{"formula": "NiCu3", "sg": "I4/mmm", "case": "neutral H interstitial, 32-atom cell", "xc": "DFT-r2SCAN", "density of states within about 0.4 eV of the Fermi level [states/eV per atom]": 0.504}
{"formula": "Cu₄Hf₃Ge₂", "sg": "P6̄2m", "xc": "DFT-HSE06", "density of states within about 0.4 eV of the Fermi level [states/eV per atom]": 0.242}
{"formula": "Ga₃InN₂Sb₂", "sg": "C2", "xc": "DFT-HSE06", "density of states within about 0.4 eV of the Fermi level [states/eV per atom]": 0.047}
{"formula": "Pd₇MnCa₂P₃", "sg": "I4̄m2", "case": "neutral interstitial P, 26-atom supercell", "xc": "DFT-PBEsol", "density of states within about 0.4 eV of the Fermi level [states/eV per atom]": 0.443, "spin polarisation near the Fermi level [%]": 7.24, "net spin moment of the cell [μB]": 8.918, "largest spin moment on one atom [μB]": 4.072}
{"formula": "Cu₃Ag₂Pt", "sg": "Pmmm", "case": "Cd incorporated on the Ag sublattice, substitution level 1/12", "xc": "DFT-PBEsol", "density of states within about 0.4 eV of the Fermi level [states/eV per atom]": 0.338}
{"formula": "PdV₂", "sg": "P4/nmm", "xc": "DFT-PBEsol", "density of states within about 0.4 eV of the Fermi level [states/eV per atom]": 0.944}
{"formula": "Mo₅V₃N₈", "sg": "P6̄m2", "xc": "DFT (LDA)", "density of states within about 0.4 eV of the Fermi level [states/eV per atom]": 0.436}
{"formula": "Ga₂In₉Mg", "sg": "P4/mmm", "xc": "r2SCAN+D3(BJ)", "density of states within about 0.4 eV of the Fermi level [states/eV per atom]": 0.381}